Compound  System  Theory  Remark  Result
surface-fluorinated (1̄11)-oriented monoclinic HfO₂ (fluorine areal density 18.3 nm⁻²)  surface Hf atom (bonded to 4 F and 4 O; 2.2 Å below the adsorbate-free surface's top heavy atom) beside reacted AlHMe2 (split into CH3Al (on F) and CH4 (with no bond to the surface)), adsorbed at a surface density of 0.76 × 10¹⁴ per cm²  HSE06 ΔSCF on r2SCAN+rVV10 geometries  its lab check passed, but had no case like this; the surface is metastable, as it has a lower form; its calibration, in a metal, may not carry over; other products may be lower; less sure, as electrons probably drifted into a level that the hole pulls down; less sure for a transition metal in a compound  Hf 4f7/2 binding energy (referenced to the vacuum level of the adsorbate-free surface, calibrated to one measured line) 24.90 eV
α-cristobalite SiO₂(101) slab with single (Q3) silanols at a coverage of 4.9 nm⁻²  C atom (bonded to 3 H and C; one of 4 alike) of intact adsorbed Zr(OEt)4, adsorbed at a surface density of 0.61 × 10¹⁴ per cm²  HSE06 ΔSCF on r2SCAN+rVV10 geometries  its lab check passed, but had no case like this  C 1s binding energy (referenced to the vacuum level of the adsorbate-free surface, calibrated to one measured line) 290.17 eV